PBEsol on HSE06 geometries run on beta-Si3N4, Cr_Si center, Q = -1, S = 3/2, point group ~Cs finished: net spin on all the Cr atoms = 2.56 electrons, net spin on all the N atoms = 0.28 electrons, net spin on all the Si atoms = 0.15 electrons
PBEsol on HSE06 geometries run on Si, Cr_Si center, charge state -1, total spin 3/2, approximate point group C3v finished: net spin on all the Cr atoms = 2.81 electrons, net spin on all the Si atoms = 0.19 electrons